DFT results

Within r2SCAN on r2SCAN+rVV10 geometries, a Pca2_1 HfO2 (001) slab in vacuum (6 cation layers) (polar axis c, at -1.5% biaxial strain, with 1 × (OH⁻ added on the positive face and H⁺ added on the negative face) per 25 Å² cell) (remark: not checked against measurements; rough, as the bare film leaves this phase) is found to have a formation energy per pair of surface charges from the clean film and H2O (negative when energetically favoured) of -0.509 eV.

Within one-shot HSE06 on r2SCAN+rVV10 orbitals and geometries, a Pca2_1 ZrO2 (001) slab in vacuum (6 cation layers) (polar axis c, 1×2 cell, with 1 × (OH⁻ added on the positive face and H⁺ added on the negative face) per 53 Å² cell) (remark: not checked against measurements; includes the effect of the field from its faces' net charge; rough, as the bare film leaves this phase) is found to have a formation energy per pair of surface charges from the clean film and H2O (negative when energetically favoured) of -0.776 eV.

Within HSE06 on r2SCAN+rVV10 geometries, a Pca2_1 Hf0.5Zr0.5O2 (001) slab in vacuum (4 cation layers) (polar axis c, Hf and Zr in alternate planes, with 2 × (O replaced by 2 F) on each face per 26 Å² cell, faces named by its polarization as cut) (remark: not checked against measurements; the film left that phase as it relaxed, and what it became depends on the search; rough, as the bare film leaves this phase) is found to have a ΔE_rxn per O exchanged for 2 F (clean-slab reference, HF consumed, H2O formed, negative if favored) of -2.364 eV.